compound & system & method & remark & IR intensity per cell with the field normal to the surface [km/mol] \\
\hline
amorphous SiO2 with 4.1 OH per nm² & band of the Si-O stretch of OH bonded to Si (mixed with the motion of the slab's own bonds; the 2nd highest in wavenumber of 3 such; 3 modes per cell) at the reacting site after the step O-H* + O-Ru(C5H5)* → (O)2Ru* + CpH (earlier: RuCp2 binds at O-H and loses Cp as CpH), 1.5 nm² cell & rev-vdW-DF2 & not checked against measurements; one small patch, and a learned potential made the glass; the product may have lower forms & 30 \\